Compound, Symmetry, Method, DOS near EF (about ±0.2 eV) [states/eV per atom]
Ta3Ti2C5, "C2/m, #12", LDA (VWN), 0.308